Calculated properties

In experiments on MoO3 (Pnma), the ionisation energy is 9.5 eV.
Q: What does DFT (PBE) give for a sheet of α-MoO3 in Pnma (1 layer)?
A: The ionization energy is 8.45 eV.